Computed values

rev-vdW-DF2//r²SCAN+rVV10 run on amorphous Si3N4 with 4.3 NH2 and 4.3 NH per nm², reaction [C2H2N3]* + Mo(CO)6 → [C2H2N3]Mo(CO)5* + CO at a full inhibitor layer of 1,2,4-triazole (bound by triazole + NH2* → C2H2N3* + NH3; 3.4 per nm²), 1.16 nm² cell (remark: not checked against measurements; its edge-sharing tetrahedra may be unusually reactive; one patch of a glass that a learned potential made; the slab has a lower form) finished: ΔETS (vs. separated reactants) = 0.76 eV, activation barrier relative to the adsorbed state = 1.30 eV, energy of the adsorbed products relative to the separated reactants = 0.08 eV, net reaction energy with reactants and products at infinite separation = 0.24 eV
r²SCAN+rVV10 run on bare W(110) slab, reaction [C2H3O2]* + Hf(NO3)4 → NO3* + [C2H3O2]Hf(NO3)3* at a full inhibitor layer of acetic acid (bound by AcOH → C2H3O2* + ½ H2; 7.4 per nm²), in-plane cell area 1.48 nm² (remark: not checked against measurements; from a constrained structure, not a true saddle) finished: ΔETS (vs. separated reactants) = 3.35 eV
rev-vdW-DF2//r²SCAN+rVV10 run on bare Pt(111) slab, reaction MoO2Cl2 → MoO2Cl* + Cl* at a full inhibitor layer of ethanol (bound by EtOH → C2H5O* + ½ H2; 4.2 per nm²), in-plane cell area 1.67 nm² (remark: not checked against measurements; the inhibitors move aside, over an unknown barrier; the reference layer relaxed to a lower form; the top may be a constrained point on the way into the layer) finished: ΔETS (vs. separated reactants) = 0.33 eV, change in transition-state energy due to the inhibitor (inhibited − uninhibited, most favorable site on each) = 1.42 eV
optB88-vdW//r²SCAN+rVV10 run on a-Ta2O5 slab with 4.7 surface OH per nm², reaction [C5H7O2]* + Ru(tmm)(CO)3 → [C5H7O2]Ru(tmm)(CO)2* + CO (Ru(tmm)(CO)3 = tricarbonyl(trimethylenemethane)ruthenium) at a full inhibitor layer of acetylacetone (enol) (bound by Hacac + OH* → C5H7O2* + H2O; 3.1 per nm²), less one molecule per cell,, in-plane cell area 1.27 nm² (remark: not checked against measurements; one patch of a glass that a learned potential made; the slab has a lower form) finished: ΔETS (vs. separated reactants) = 0.68 eV, activation barrier relative to the adsorbed state = 1.75 eV, energy of the adsorbed products relative to the separated reactants = 0.22 eV, net reaction energy with reactants and products at infinite separation = 0.52 eV
optB88-vdW//r²SCAN+rVV10 run on bare Ru(0001) slab, reaction Ru(tmm)(CO)3 → C7H5O3Ru* + H* (by C-H scission; Ru(tmm)(CO)3 = tricarbonyl(trimethylenemethane)ruthenium) at a full inhibitor layer of ethanethiol (bound by EtSH → C2H5S* + ½ H2; 6.3 per nm²), less one molecule per cell,, in-plane cell area 1.57 nm² (remark: not checked against measurements; an unconfirmed saddle; the inhibitors move aside, over an unknown barrier) finished: ΔETS (vs. separated reactants) = 1.65 eV, activation barrier relative to the adsorbed state = 2.19 eV, change in transition-state energy due to the inhibitor (inhibited − uninhibited, most favorable site on each) = 4.37 eV
r²SCAN on r²SCAN+rVV10 geometries run on amorphous SiBCN with 8% H (modelled as Si28B24N54C8H10), reaction Si-N + NH3 → Si-NH2 + H-N of one molecule with one Si-N bond, lowest found in a search over such bonds (remark: barely checked against measurements; the glass is a bond-switching model; this glass's gap and easiest reactions may be those of defects; probably about 0.2 eV too low, to judge by coupled cluster on molecules) finished: ΔE‡ (relative to the separated gas molecule and glass) = -0.49 eV
HSE06-D3(BJ)//r²SCAN+rVV10 run on Si0.5Ge0.5(100) (2×1) reconstruction with one Cl on each atom of the dimers, etch step (*Si)SiCl3 + Cl(g) → *Si• + SiCl4(g) (Cl• breaking the last Si-Si back bond; once the site has reacted with 2 Cl2), 1.22 nm² slab cell (remark: this method missed its lab check on barriers; includes the strain of a crowded layer; one random arrangement of the alloy; semilocal DFT tends to lower or remove radicals' barriers; without the halogen atom's spin-orbit coupling) finished: apparent activation barrier relative to the separated reactants = 0.30 eV
rev-vdW-DF2//r²SCAN+rVV10 run on clean (100) surface of TiN, reaction [C4H7O]* + Ru(tmm)(CO)3 → [C4H7O]Ru(tmm)(CO)2* + CO (Ru(tmm)(CO)3 = tricarbonyl(trimethylenemethane)ruthenium) at a full inhibitor layer of butanal (bound by butanal → C4H7O* + ½ H2; 5.6 per nm²), in-plane cell area 1.78 nm² (remark: not checked against measurements; an unconfirmed saddle) finished: ΔETS (vs. separated reactants) = 2.76 eV
rev-vdW-DF2//r²SCAN+rVV10 run on bare Cu(111), reaction [C6H13S]* + Hf(NMe2)4 → NMe2* + [C6H13S]Hf(NMe2)3 (Hf(NMe2)4 = tetrakis(dimethylamido)hafnium) at a full inhibitor layer of hexanethiol (bound by HexSH → C6H13S* + ½ H2; 6.1 per nm²), 1.48 nm² cell (remark: not checked against measurements; a surface atom is drawn up, over an unknown barrier; an inhibitor lifts off the surface, over an unknown barrier; from a constrained structure, not a true saddle) finished: ΔETS (vs. separated reactants) = 2.93 eV, activation barrier relative to the adsorbed state = 3.33 eV
rev-vdW-DF2//r²SCAN+rVV10 run on amorphous HfO2 with 6.7 OH per nm², carrying the product of O-H* + Ru(EtCp)2 → O-Ru(EtCp)* + EtCpH, reaction Ru(EtCp)* + H2 → RuH* + EtCpH, 1.19 nm² cell (remark: not checked against measurements; from a constrained structure, not a true saddle; one patch of a glass that a learned potential made) finished: ΔETS (vs. separated reactants) = 0.90 eV
HSE06-D3(BJ)//r²SCAN+rVV10 run on amorphous SiO2 with 4.1 OH per nm², reaction O-[C3H9Si]* + MoO2Cl2 → O-MoOCl2(O[C3H9Si])* at a full inhibitor layer of hexamethyldisilazane (bound by SiMe3(NHSiMe3) + H* → SiC3H9* + SiC3H11N; 2.8 per nm²), 1.45 nm² cell (remark: not checked against measurements; one patch of a glass that a learned potential made; the slab has a lower form) finished: ΔETS (vs. separated reactants) = 1.06 eV, activation barrier relative to the adsorbed state = 1.61 eV, energy of the adsorbed products relative to the separated reactants = -0.41 eV
r²SCAN+rVV10 run on a-Al2O3 slab with 7.2 surface OH per nm², reaction MoOCl4 → MoOCl3* + Cl*, in-plane cell area 1.11 nm² (remark: this method missed its lab check on barriers; one patch of a glass that a learned potential made; the saddle may be that of another motion; the slab has a lower form) finished: ΔETS (vs. separated reactants) = -0.30 eV